{"formula": "monoclinic RbHgCl3", "sg": "C2/m", "xc": "r²SCAN+rVV10", "field gradient Vzz (Rb) [×10²¹ V/m²]": -1.51, "field gradient's asymmetry (Rb)": 0.77, "quadrupole coupling size (Rb) [MHz]": 4.88, "highest NQR line (Rb) [MHz]": 2.67}
{"formula": "Mg6AgAl2", "sg": "P-62m", "xc": "r2SCAN meta-GGA", "field gradient Vzz (Ag) [×10²¹ V/m²]": 2.73, "field gradient's asymmetry (Ag)": 0.00, "field gradient Vzz (Al) [×10²¹ V/m²]": 2.28, "field gradient's asymmetry (Al)": 0.00, "quadrupole coupling size (Al) [MHz]": 8.07, "highest NQR line (Al) [MHz]": 2.42}
{"formula": "triclinic Li2CaThCl8", "sg": "P-1", "xc": "r²SCAN+rVV10", "field gradient Vzz (Li) [×10²¹ V/m²]": 0.085, "field gradient's asymmetry (Li)": 0.24, "quadrupole coupling size (Li) [MHz]": 0.082, "highest NQR line (Li) [MHz]": 0.041, "field gradient Vzz (Ca) [×10²¹ V/m²]": -2.73, "field gradient's asymmetry (Ca)": 0.72}
{"formula": "rhombohedral Rb3K3CdBr8", "sg": "R-3m", "xc": "r²SCAN+rVV10", "field gradient Vzz (Rb) [×10²¹ V/m²]": -2.82, "field gradient's asymmetry (Rb)": 0.94, "quadrupole coupling size (Rb) [MHz]": 9.12, "highest NQR line (Rb) [MHz]": 5.19, "field gradient Vzz (K) [×10²¹ V/m²]": 1.09, "field gradient's asymmetry (K)": 0.55}
{"formula": "monoclinic OsOF4", "sg": "P2_1/c", "xc": "r²SCAN+rVV10", "field gradient Vzz (O) [×10²¹ V/m²]": -9.31, "field gradient's asymmetry (O)": 0.08, "quadrupole coupling size (O) [MHz]": 5.76, "highest NQR line (O) [MHz]": 1.73}
{"formula": "monoclinic RhPd8Au2", "sg": "C2/m", "xc": "r2SCAN meta-GGA", "field gradient Vzz (Rh) [×10²¹ V/m²]": -1.61, "field gradient's asymmetry (Rh)": 0.93}
{"formula": "monoclinic Ag8InGa2", "sg": "C2/m", "xc": "r2SCAN meta-GGA", "field gradient Vzz (In) [×10²¹ V/m²]": -1.47, "field gradient's asymmetry (In)": 0.41, "quadrupole coupling size (In) [MHz]": 27.4, "highest NQR line (In) [MHz]": 4.50, "field gradient Vzz (Ga) [×10²¹ V/m²]": -2.26, "field gradient's asymmetry (Ga)": 0.29}
{"formula": "monoclinic BiZnCl5", "sg": "C2/c", "xc": "r²SCAN+rVV10", "field gradient Vzz (Bi) [×10²¹ V/m²]": -6.19, "field gradient's asymmetry (Bi)": 0.59, "quadrupole coupling size (Bi) [MHz]": 63.2, "highest NQR line (Bi) [MHz]": 10.2, "field gradient Vzz (Zn) [×10²¹ V/m²]": -2.09, "field gradient's asymmetry (Zn)": 0.36}
{"formula": "monoclinic Bi5Ti2O12", "sg": "C2/m", "xc": "r2SCAN meta-GGA", "field gradient Vzz (Ti) [×10²¹ V/m²]": -4.24, "field gradient's asymmetry (Ti)": 0.90, "quadrupole coupling size (Ti) [MHz]": 25.3, "highest NQR line (Ti) [MHz]": 4.95}
{"formula": "tetragonal LaGaSi", "sg": "I4_1md", "xc": "r2SCAN meta-GGA", "field gradient Vzz (La) [×10²¹ V/m²]": -1.75, "field gradient's asymmetry (La)": 0.89, "quadrupole coupling size (La) [MHz]": 8.73, "highest NQR line (La) [MHz]": 1.71, "field gradient Vzz (Ga) [×10²¹ V/m²]": -3.30, "field gradient's asymmetry (Ga)": 0.69}
{"formula": "monoclinic Cs2KYCl6", "sg": "P2_1/c", "xc": "r²SCAN+rVV10", "field gradient Vzz (Cs) [×10²¹ V/m²]": 3.00, "field gradient's asymmetry (Cs)": 0.66, "quadrupole coupling size (Cs) [MHz]": 0.249, "highest NQR line (Cs) [MHz]": 0.051, "field gradient Vzz (K) [×10²¹ V/m²]": -0.182, "field gradient's asymmetry (K)": 0.79}
{"formula": "RbBaPuBr6", "sg": "P-31c", "xc": "r²SCAN+U", "field gradient Vzz (Rb) [×10²¹ V/m²]": 0.79, "field gradient's asymmetry (Rb)": 0.17, "quadrupole coupling size (Rb) [MHz]": 2.56, "highest NQR line (Rb) [MHz]": 1.28, "field gradient Vzz (Ba) [×10²¹ V/m²]": 4.69, "field gradient's asymmetry (Ba)": 0.07}